Computed values

Task: estimate the hybrid DFT (HSE06) result for the lead mercury chloride Pb2HgCl6 (space group Pmc21).
Answer: calculated smallest direct band-gap energy Eg,dir 3.40 eV

Task: estimate the hybrid DFT (HSE06) result for the calcium yttrium hafnium oxide Ca3Y2Hf3O12 (space group P1).
Answer: calculated smallest direct band-gap energy Eg,dir 6.08 eV

Task: estimate the HSEsol result for kesterite-type ZnCu2GeS4.
Answer: calculated smallest direct band-gap energy Eg,dir 2.04 eV, ρ 4.48 g cm⁻³ and decomposition energy (negative if stable) -19 meV per atom
In the lab, ZnCu2GeS4 (I-4) shows a band gap of 1.85 eV (kesterite, direct). In the lab, ZnCu2GeS4 (orthorhombic, Pmn21) shows a density of 4.35 g/cm³.

Q: What does r²SCAN+U give for the rubidium cobalt fluoride Rb3CoF6 (space group C2/m)?
A: The calculated smallest direct band-gap energy Eg,dir is 2.40 eV.

Task: estimate the hybrid DFT (HSE06) result for the rubidium telluride Rb2Te (space group R-3).
Answer: calculated smallest direct band-gap energy Eg,dir 1.94 eV

Q: What does hybrid DFT (HSE06) give for UO3H (space group Cm)?
A: The calculated smallest direct band-gap energy Eg,dir is 3.12 eV.

Task: estimate the PBE0 result for Lu4B2O9 (space group P1).
Answer: calculated smallest direct band-gap energy Eg,dir 6.94 eV, ρ 7.92 g cm⁻³ and decomposition energy (negative if stable) 53 meV per atom

Task: estimate the DFT (PBE) result for the thallium bismuth oxide TlBiO2 (space group C2/c).
Answer: calculated smallest direct band-gap energy Eg,dir 2.32 eV